Simulation summary

Ag, (111) film, about 10 Å thick, with Sn for the outermost Ag; DFT (PBE) (remark: doubtful); electronic DOS in a window of about ±0.2 eV centered on the Fermi energy 0.488 states/eV per atom
RuAl, (110) surface slab, ≈8 Å thick, Al → Ga substitution at the outermost Al sites; PW91; electronic DOS in a window of about ±0.2 eV centered on the Fermi energy 0.923 states/eV per atom
FeSb2 (space group Pnnm); DFT (PBE); electronic DOS in a window of about ±0.2 eV centered on the Fermi energy 0.793 states/eV per atom; spin polarisation of the electronic states near the Fermi level -66.04 %; maximum atom-resolved spin moment 1.095 μB
TiGeSi (space group Fdd2, #43), (110) slab, 4.2 Å thin film; DFT (r2SCAN); electronic DOS in a window of about ±0.2 eV centered on the Fermi energy 0.644 states/eV per atom
Fe₃Mn (space group P6̄m2, #187), (112̄0) slab, 3.7 Å thin film; DFT (LDA) (remark: doubtful); electronic DOS in a window of about ±0.2 eV centered on the Fermi energy 1.644 states/eV per atom
C54 TiGe₂, (100) slab, 3.8 Å thin film; DFT (PBE); electronic DOS in a window of about ±0.2 eV centered on the Fermi energy 0.691 states/eV per atom
PtZrGe₂ (space group Pmn2₁, #31), (010) slab, 12.4 Å thin film; DFT (PBE); electronic DOS in a window of about ±0.2 eV centered on the Fermi energy 0.425 states/eV per atom
HfTaNbC3 (space group Imm2), (010) surface, 9.0 Å film; rev-vdW-DF2; electronic DOS in a window of about ±0.2 eV centered on the Fermi energy 0.239 states/eV per atom
TiVSi4 (space group Amm2); revPBE; electronic DOS in a window of about ±0.2 eV centered on the Fermi energy 0.541 states/eV per atom
SnPtTe4 (space group C2/m), (100) surface, 16.4 Å film; DFT (PBE); electronic DOS in a window of about ±0.2 eV centered on the Fermi energy 0.398 states/eV per atom
gamma-CuTi, (100) slab, 9.4 Å thin film; PW91; electronic DOS in a window of about ±0.2 eV centered on the Fermi energy 0.851 states/eV per atom
TiS, (112̄0) surface slab, ≈8 Å thick, S → Se substitution at the outermost S sites; DFT (r2SCAN); electronic DOS in a window of about ±0.2 eV centered on the Fermi energy 0.339 states/eV per atom; spin polarisation of the electronic states near the Fermi level 40.41 %; maximum atom-resolved spin moment 1.184 μB
NiFeB₂ (space group Pmn2₁, #31), (010) slab, 5.1 Å thin film; DFT (PBEsol) (remark: doubtful); electronic DOS in a window of about ±0.2 eV centered on the Fermi energy 0.873 states/eV per atom
Mo₂WTa₂ (space group Fmmm, #69); DFT (r2SCAN); electronic DOS in a window of about ±0.2 eV centered on the Fermi energy 0.529 states/eV per atom
Hf₂CN (space group Pmmn, #59); PW91; electronic DOS in a window of about ±0.2 eV centered on the Fermi energy 0.193 states/eV per atom
Ag₃Ge (space group P6̄m2, #187), (112̄0) slab, 5.7 Å thin film; DFT (LDA) (remark: doubtful); electronic DOS in a window of about ±0.2 eV centered on the Fermi energy 0.290 states/eV per atom
K (space group Im3̄m, #229); DFT (PBEsol); electronic DOS in a window of about ±0.2 eV centered on the Fermi energy 0.725 states/eV per atom; ⟨v_F⟩ 8.382 10⁵ m/s
Ti₄CN (space group C2/m, #12), (100) slab, 13.4 Å thin film; DFT (LDA); electronic DOS in a window of about ±0.2 eV centered on the Fermi energy 0.700 states/eV per atom
CoHfSi, (110) surface slab, ~8 Å thick, indexed on the ordered crystal's axes; DFT (PBE); electronic DOS in a window of about ±0.2 eV centered on the Fermi energy 0.766 states/eV per atom; maximum atom-resolved spin moment 0.000 μB
Cu; rSCAN; electronic DOS in a window of about ±0.2 eV centered on the Fermi energy 0.282 states/eV per atom; ⟨v_F⟩ 11.58 10⁵ m/s
AlBeB (space group F4̄3m, #216), (110) slab, 3.5 Å thin film; DFT (PBEsol) (remark: doubtful); electronic DOS in a window of about ±0.2 eV centered on the Fermi energy 0.195 states/eV per atom
AuGa, (001) film, about 9 Å thick; DFT (PBEsol) (remark: doubtful); electronic DOS in a window of about ±0.2 eV centered on the Fermi energy 0.382 states/eV per atom
L11 NiCu (space group R-3m); DFT (PBEsol); electronic DOS in a window of about ±0.2 eV centered on the Fermi energy 0.852 states/eV per atom; ⟨v_F⟩ 3.478 10⁵ m/s
Al₂RuNbTi (space group I4mm, #107), (110) slab, 8.7 Å thin film; DFT (LDA); electronic DOS in a window of about ±0.2 eV centered on the Fermi energy 0.685 states/eV per atom